Simulation summary

compound; symmetry; method; remark; result
Zr13Zn2; P-1; r2SCAN; -; "elastic constant C44 46.4 GPa; elastic constant C55 36.3 GPa; elastic constant C66 41.8 GPa; elastic constant C14 0.5 GPa; elastic constant C15 -1.2 GPa; elastic constant C16 0.7 GPa"
Ga3 Ir1 Sc4; P4/mmm; r2SCAN; elastically unstable; "elastic constant C11 106 GPa; elastic constant C12 112 GPa; elastic constant C13 83.5 GPa; elastic constant C33 120 GPa; elastic constant C44 76.8 GPa; elastic constant C66 76.7 GPa"